Calculated properties

We ran PBEsol on a neutral Au vacancy (site 2 of 2) in Au6AgSn (space group P-6m2, No. 187) (24 atoms per supercell, pure elements as reference) and found that its defect formation energy is 0.40 eV. When neutral antisite Sc on the Ru sublattice (site 2 of 3) in Sc6Ru5Ge (space group Immm, No. 71) (24 atoms per supercell, pure elements as reference) is calculated with r²SCAN, the defect formation energy is 1.63 eV. When neutral interstitial B in PdAu3Cu2In3 (space group P-62m, No. 189) (27 atoms per supercell, pure elements as reference) is calculated with r²SCAN+SOC (remark: doubtful: it includes the strain energy of another functional's geometry), the defect formation energy is 1.64 eV. We ran LDA on a neutral Hf vacancy in Ba3YHf2O9 (space group P-3m1, No. 164) (30 atoms per supercell, pure elements as reference) (remark: doubtful: it includes the strain energy of another functional's geometry) and found that its defect formation energy is 18.83 eV. We ran PET-OMat-S (machine-learned potential) on neutral antisite Ca on the In sublattice in Ca5InGa2 (space group Fmmm, No. 69) (32 atoms per supercell, pure elements as reference) and found that its defect formation energy is 1.92 eV. We ran r²SCAN on neutral antisite Y on the Sc sublattice (site 1 of 3) in Y2Sc3InN6 (space group C2, No. 5) (36 atoms per supercell, pure elements as reference) and found that its defect formation energy is 0.51 eV. We ran PET-OMat-S (machine-learned potential) on a neutral N vacancy (site 3 of 4) in In3AlN4 (space group Pmn21, No. 31) (32 atoms per supercell, pure elements as reference) and found that its defect formation energy is 0.99 eV. We ran HSE06 on a neutral Te vacancy (next to 4 Zn) in CdHg3Zn4Te8 (space group Pmm2) (32-atom cell, from the pure elements) (remark: doubtful: it includes the strain energy of another functional's geometry) and found that its defect formation energy is 3.49 eV. When neutral antisite Ga on the Li sublattice (site 2 of 2) in Li3AlGa2O6 (space group C2/m, No. 12) (36 atoms per supercell, pure elements as reference) is calculated with LDA (remark: doubtful: it includes the strain energy of another functional's geometry), the defect formation energy is 5.35 eV. When neutral antisite Mg on the Na sublattice in KNaMg2Bi2 (space group P4mm, No. 99) (24 atoms per supercell, pure elements as reference) is calculated with r²SCAN, the defect formation energy is 1.56 eV. We ran r²SCAN on a neutral Ti vacancy in CaLaTi2O6 (space group R32, No. 155) (40 atoms per supercell, pure elements as reference) (remark: doubtful: it includes the strain energy of another functional's geometry) and found that its defect formation energy is 3.80 eV. When neutral interstitial H in WSi2C3 (space group P3m1, No. 156) (24 atoms per supercell, pure elements as reference) is calculated with TM, the defect formation energy is 0.00 eV. When a neutral Se vacancy in Ba2CdSe2F2 (space group P-4m2) (28-atom cell, from the pure elements) is calculated with MS-B86bl (remark: doubtful: it includes the strain energy of another functional's geometry), the defect formation energy is 2.81 eV. When neutral antisite Te on the Se sublattice (site 2 of 2) in Zn6Se5Te (space group P31m, No. 157) (36 atoms per supercell, pure elements as reference) is calculated with r²SCAN, the defect formation energy is 0.77 eV. When neutral antisite Nb on the Al sublattice (site 3 of 3) in NbCo6Al5 (space group Cmmm, No. 65) (36 atoms per supercell, pure elements as reference) is calculated with r²SCAN (remark: doubtful: it includes the strain energy of another functional's geometry), the defect formation energy is 0.72 eV. We ran HSE06 on a neutral Sc-on-Zr antisite in ScZrS (space group P4/nmm) (24-atom cell, from the pure elements) (remark: doubtful: it includes the strain energy of another functional's geometry) and found that its defect formation energy is -0.42 eV. When a neutral Br vacancy (1-fold site) in NbOBr3 (space group P-421m, No. 113) (40 atoms per supercell, pure elements as reference) is calculated with r²SCAN+D3(BJ), the defect formation energy is 2.28 eV. We ran PET-OMat-S (machine-learned potential) on a neutral Zr vacancy (site 2 of 2) in Zr2Ti2CrN5 (space group R3m, No. 160) (40 atoms per supercell, pure elements as reference) and found that its defect formation energy is 2.73 eV. When neutral interstitial N in La3ScSn12 (space group P4/mmm, No. 123) (32 atoms per supercell, pure elements as reference) is calculated with LDA (remark: doubtful: it includes the strain energy of another functional's geometry), the defect formation energy is -0.44 eV. We ran SevenNet-0 (machine-learned potential) on a neutral O vacancy in La3SeO3 (space group R-3) (28-atom cell, from the pure elements) and found that its defect formation energy is 6.62 eV. When a neutral B vacancy in CaPt3PdB (space group P6/mmm, No. 191) (36 atoms per supercell, pure elements as reference) is calculated with MS0 (remark: doubtful: it includes the strain energy of another functional's geometry), the defect formation energy is 1.31 eV. When neutral antisite S on the Se sublattice in Sc5Se4S (space group I4/m, No. 87) (30 atoms per supercell, pure elements as reference) is calculated with HSE06 (remark: doubtful: it includes the strain energy of another functional's geometry), the defect formation energy is -0.40 eV. We ran MACE-MPA-0 (machine-learned potential) on neutral antisite Ga on the In sublattice (site 2 of 2) in In2Ga3N5 (space group Cm, No. 8) (30 atoms per supercell, pure elements as reference) and found that its defect formation energy is -1.50 eV. When a neutral W vacancy in W2Ir9Pt (space group P4/mmm) (48-atom cell, from the pure elements) is calculated with HSE06 (remark: doubtful: it includes the strain energy of another functional's geometry), the defect formation energy is 4.00 eV. When a neutral Cu vacancy in PdNiCu (space group I4mm) (27-atom cell, from the pure elements) is calculated with r²SCAN (remark: doubtful: it includes the strain energy of another functional's geometry), the defect formation energy is 1.28 eV. When a neutral Hg vacancy in BaHg2 (space group Imma, No. 74) (barium-rich, 24 atoms/cell) is calculated with PET-OMat-S (machine-learned potential), the defect formation energy is 0.02 eV. We ran PET-MAD-S 1.6 (machine-learned potential) on a neutral Ir vacancy (site 3 of 3) in Ta3Ir5 (space group Cmmm) (32-atom cell, Ir-rich) and found that its defect formation energy is 2.97 eV. When a neutral Zr vacancy (site 2 of 4) in Zr4Mo4CN7 (space group Pm, No. 6) (32 atoms per supercell, pure elements as reference) is calculated with HSE06 (remark: doubtful: it includes the strain energy of another functional's geometry), the defect formation energy is 2.93 eV. We ran PBEsol on a neutral Zr vacancy (next to 6 N) in Zr4NbCN4 (space group R-3m) (30-atom cell, from the pure elements) (remark: doubtful: it relaxed to a cell whose proportions differ from the given one's by over 8%) and found that its defect formation energy is 3.47 eV. When the neutral Sb self-interstitial in InGa5Sb6 (space group R3, No. 146) (24 atoms per supercell, pure elements as reference) is calculated with PBEsol, the defect formation energy is 2.43 eV. We ran r²SCAN on a neutral Ba vacancy in Ba2LuIrO6 (space group Fm-3m, No. 225) (30 atoms per supercell, pure elements as reference) and found that its defect formation energy is 7.00 eV. When a neutral O vacancy (next to 2 Ca and 2 Sn) in CaSnO3 (space group P21/c, No. 14) (40 atoms per supercell, pure elements as reference) is calculated with PBEsol, the defect formation energy is 4.21 eV.